First-principles data

## orthorhombic CuHgSBr [Pmma]
revTPSS results
calculated E$_g$: 0.52 eV

## B1 strontium telluride, -2.4% biaxial strain in the (111) plane
PBE+D3 results
average electronic part of the relative permittivity: 6.255
long-wavelength index of refraction (isotropic average): 2.501
double refraction (n$_e$ − n$_o$): 0.014
experiment: unstrained SrTe (Fm-3m): refractive index = 2.46 (at 535 nm)

## Cd3HgZn2Se6 [P3m1], +1.5% biaxial strain in the (0001) plane, other dimensions held
DFT (PBE) results
mean distance to the closest neighbouring atom: 2.607 angstrom
shortest Hg–X distance (X in the first shell): 2.702 angstrom
longest Hg–neighbour distance in the first coordination sphere: 2.718 angstrom

## monoclinic Cd$_3$HgS$_4$ [Pm]
HSE06@PBE results
calculated minimum vertical band gap: 1.663 eV

## Ba2TiPbO6 [P4/mmm]
MACE-MPA-0 (machine-learned potential) results
enthalpy of formation: -2.49 eV atom⁻¹

## beta-silicon carbide
PBEsol+D3(BJ) results
static k value: 10.3
experiment: static permittivity = 10 (3C)

## monoclinic Ru$_2$CoNiSi$_8$ [P2/m]
DFT (PBE) results
a: 6.603 angstrom
unit-cell parameter b: 3.829 angstrom
lattice parameter c: 7.044 angstrom
calculated density: 5.341 g/cm³
mean distance to the closest neighbouring atom: 2.337 angstrom
β (conventional cell): 108.1 degrees

## monoclinic Co$_3$Ni$_2$Si$_{10}$ [C2/m], -1% uniaxial strain along [001]
GFN1-xTB (tight binding) results
cell volume per atom: 14.0 Å³ per atom

## β-HGaO2 [Pmn21]
DFT (PBE) results
polycrystalline shear modulus in the Voigt-Reuss-Hill approximation: 84.61 GPa
isotropic Young's modulus in the Voigt–Reuss–Hill (VRH) scheme: 207.5 GPa
Poisson's ratio from the Hill-averaged bulk and shear moduli: 0.226
polycrystalline longitudinal sound velocity: 6.795 km s⁻¹
transverse wave speed c$_T$ in a polycrystalline solid: 4.043 km s⁻¹

## trigonal Co$_2$Pd [P$\bar{3}$m1], +1.5% uniaxial strain along [0001], other dimensions held
DFT-LDA results
net magnetic moment μ: 1.24 μB/atom

## orthorhombic ZrHfSiGe [Pmmm]
r2SCAN meta-GGA results
calculated density: 8.324 g/cm³
mean distance to the closest neighbouring atom: 2.720 angstrom
a: 3.769 angstrom
unit-cell parameter b: 3.924 angstrom
lattice parameter c: 4.997 angstrom
average distance from the Hf site to its 12 nearest neighbors: 3.009 angstrom

## orthorhombic ScTaAlAs [Pmmn]
DFT (PBEsol) results
enthalpy of formation: -0.35 eV atom⁻¹

## SrRuO3 [I4/mcm], +1% uniaxial strain along [110]
DFT-LDA results
net magnetic moment μ: 0.29 μB/atom
experiment: unstrained SrRuO3 (GdFeO3-type orthorhombic perovskite, Pnma): saturation moment per atom = 0.32 μB (approximate)

## phase III potassium nitrate
HSE06@PBE results
calculated minimum vertical band gap: 5.080 eV

## monoclinic Hf$_2$ZrSiO$_8$ [P2]
r2SCAN meta-GGA results
enthalpy of formation: -3.50 eV atom⁻¹

## monoclinic Ti$_6$CP$_5$ [P2/m]
DFT (PBEsol) results
first-shell ⟨d⟩ at the Ti site: 2.372 angstrom